Computed values

Calculations on PbHfSe3 (Pm-3m, No. 221) with MS2 (remark: doubtful: the gap is so narrow that the bands may be inverted) yield an electron effective mass of 0.20 m_e.
With DFT (r2SCAN), we obtain for CaPO3 (R-3) an electron effective mass of 0.44 m_e.
Calculations on In2SeS (P2/m, No. 10) with DFT (PBEsol) (remark: doubtful) yield an electron effective mass of 0.28 m_e.
Calculations on La2S2Se (R-3m, No. 166) with rev-vdW-DF2 (remark: doubtful) yield an electron effective mass of 1.50 m_e.
Calculations on post-aragonite CaCO3 (Pmmn) with DFT (r2SCAN) (remark: doubtful) yield an electron effective mass of 1.84 m_e.
With r2SCAN+D3(BJ), we obtain for C3H7PO2 (P-1) (at 3 GPa) (remark: doubtful) an electron effective mass of 3.90 m_e.
Calculations on KScSiSe2S2 (P21, No. 4) with DFT-LDA yield an electron effective mass of 1.55 m_e.
With DFT-LDA, we obtain for C7H8N4Te (P21, No. 4) (remark: doubtful) an electron effective mass of 4.77 m_e.
With PBEsol+D3(BJ), we obtain for As2STe2 (P2/m, No. 10) (remark: doubtful: the gap is so narrow that the bands may be inverted) an electron effective mass of 0.18 m_e.
With DFT (PBEsol), we obtain for NaBi2TaO6 (R3, No. 146) (R3 configuration, 50% heteroatomic pairs) an electron effective mass of 1.24 m_e.
Experimentally, unstrained ZnSiP2 (I-42d) has an electron mass of 0.11 m_e (300 K, Hall effect). With GLLB-SC, we obtain for chalcopyrite zinc silicon diphosphide (I-42d, No. 122) (-0.8% isotropic strain within the (110) plane) an electron effective mass of 0.37 m_e.
With DFT (PBEsol), we obtain for Al5B2P2As5 (R3m, No. 160) (+1% isotropic strain within the (0001) plane) (remark: doubtful: the gap is so narrow that the bands may be inverted) an electron effective mass of 0.26 m_e.
With r2SCAN+D3(BJ), we obtain for Ga2SeS (R3m, No. 160) (+1% isotropic strain within the (0001) plane) an electron effective mass of 0.18 m_e.
Calculations on InGaSSe (P63mc, No. 186) with vdW-DF-cx yield an electron effective mass of 0.14 m_e.
Calculations on rhombohedral BiFeO3 (R3c) (+6.75% shear strain between [1-100] and [0001]) with DFT (PBEsol) (remark: doubtful) yield an electron effective mass of 6.86 m_e.
With v2-sregTM, we obtain for Mg3HgS3Se (Amm2, No. 38) an electron effective mass of 0.20 m_e.
With DFT-LDA, we obtain for Au2GeSe3 (Cmc21, No. 36) (+1.5% (100) biaxial strain, out-of-plane dimension fixed) an electron effective mass of 0.48 m_e.
With DFT (r2SCAN), we obtain for CsLiTeBr4Cl2 (C2) an electron effective mass of 1.72 m_e.
Calculations on Cs3K2AgSb2 (R-3m) (-3.6% biaxial strain in the (10-10) plane) with DFT (PBEsol) yield an electron effective mass of 0.20 m_e.
Calculations on antiperovskite Sr3GeO (Pnma, No. 62) (+1.5% isotropic strain within the (001) plane) with DFT (r2SCAN) yield an electron effective mass of 0.21 m_e.
With GAM, we obtain for Cs2SiH6 (Fm-3m) (-1% uniaxial strain along [001]) an electron effective mass of 0.45 m_e.
With DFT (PBEsol), we obtain for InAl7As7P (Cm, No. 8) (+3% (100) biaxial strain, out-of-plane dimension fixed) an electron effective mass of 0.08 m_e.
With HLE17, we obtain for BeZn4S3Se2 (R3m, No. 160) an electron effective mass of 0.23 m_e.
Calculations on LiLuNiSi (F-43m, No. 216) with DFT (PBEsol) yield an electron effective mass of 0.67 m_e.
When ZnSe (F-43m) is measured, the electron mass is 0.14 m_e (298 K). Calculations on zinc monoselenide (P42/mnm, No. 136) with DFT-LDA yield an electron effective mass of 0.10 m_e.
Calculations on PbAg2GeO4 (I222, No. 23) (pressurized to 16 GPa) with DFT (r2SCAN) yield an electron effective mass of 0.70 m_e.
Calculations on WSSe (P-6m2) with GLLB-SC yield an electron effective mass of 0.41 m_e.
With hybrid DFT (HSE06), we obtain for K2Cu2STe (Amm2) (on the lattice of Rb2Cu2STe) an electron effective mass of 0.40 m_e.
Calculations on HfSn2S6 (C2/m) with rev-vdW-DF2 yield an electron effective mass of 0.67 m_e.
Calculations on Pb4Cd2O4BrCl3 (P1, No. 1) (-1.5% isotropic strain within the (010) plane) with r2SCAN+rVV10+SOC yield an electron effective mass of 0.50 m_e.
Calculations on C28H26Sn2 (P-1, No. 2) with HSE06+D3 (remark: doubtful: two programs disagree under rVV10) yield an electron effective mass of 3.12 m_e.
Calculations on YOH (F-43m) (on the lattice of LaOH) with PBEsol+U+SOC yield an electron effective mass of 0.64 m_e.